When Nd4As3Te (Cmmm, No. 65) is calculated with r2SCAN+rVV10, the density is 6.81 g cm⁻³, the energy above the convex hull of competing phases is 14 meV/atom and the density of states at the Fermi energy is 0.23 per eV per atom.